Within r²SCAN on HSE06 geometries, tungsten replacing hafnium (W_Hf) in ZrHfO4 (Pc) (polar orthorhombic phase, Hf and Zr in alternate (001) planes, charge 0, spin 1, about C1 symmetry, nucleus: W with 7 O at 2.03 to 2.26 Å, part of the defect and with the most spin) (remark: transition-metal guests' couplings missed their lab check; the orbital term is left out, and may be large; the isotropic part lacks core polarization; in a test radical the isotropic part was over 25% off the all-electron value) is found to have an anisotropic ¹⁸³W hyperfine coupling constant b (A∥ = a + 2b) of 7.75 MHz.